Cr$_3$Mn$_3$Zn$_2$C$_2$ (P4mm, No. 99) was studied in r2SCAN+rVV10, where its D(E) averaged from about 0.2 eV below to about 0.2 eV above E$_F$ equals 0.340 states/eV per atom, its spin polarisation near the Fermi level equals -8.58 % and its max. atomic spin moment m$_s$ equals 2.992 μ_B.
Within r2SCAN+rVV10, CaZnGeSb$_2$ (P$\bar{6}$m2, No. 187) (on the lattice of CaZnGeAs2) is found to have a D(E) averaged from about 0.2 eV below to about 0.2 eV above E$_F$ of 0.329 states/eV per atom.
Within LDA, SrNiSnH (P4/nmm, No. 129) (+2.4% biaxial strain in the (100) plane) is found to have a D(E) averaged from about 0.2 eV below to about 0.2 eV above E$_F$ of 0.352 states/eV per atom, an E$_{strain}$ of 6.258 meV per atom and a mean in-plane normal stress in the tension-positive convention of 2.284 GPa.
Within PBEsol, PtAgCuAl (Pmmm) (+2% biaxial strain in the (001) plane, other dimensions held) is found to have a D(E) averaged from about 0.2 eV below to about 0.2 eV above E$_F$ of 0.383 states/eV per atom, a Fermi-surface average of v$_F$ of 6.821 10⁵ m/s and an E$_{strain}$ of 11.68 meV per atom.
Within PBE, Co2PtPdSi2 (P-4m2) (+4.5% uniaxial strain along [001], other dimensions held) is found to have a D(E) averaged from about 0.2 eV below to about 0.2 eV above E$_F$ of 0.562 states/eV per atom, an E$_{strain}$ of 24.44 meV per atom and a longitudinal stress in uniaxial tension (+) or compression (−) of 12.00 GPa.
A two-dimensional (2D) nanosheet of NiO (+1% biaxial strain in its plane) was studied in MS2, where its D(E) averaged from about 0.2 eV below to about 0.2 eV above E$_F$ equals 0.541 states/eV per atom, its spin polarisation near the Fermi level equals -46.57 %, its max. atomic spin moment m$_s$ equals 1.083 μ_B, its E$_{strain}$ equals 3.933 meV per atom and its mean in-plane 2D stress (positive = tensile) equals 1.993 N/m.
TaVSe5 (I4mm) (at 1.5 GPa) was studied in PBEsol, where its D(E) averaged from about 0.2 eV below to about 0.2 eV above E$_F$ equals 0.640 states/eV per atom and its max. atomic spin moment m$_s$ equals 0.000 μ_B.
ZnSnN$_2$ (P$\bar{6}$m2, No. 187) was studied in PBE, where its D(E) averaged from about 0.2 eV below to about 0.2 eV above E$_F$ equals 0.271 states/eV per atom and its Fermi-surface average of v$_F$ equals 2.958 10⁵ m/s.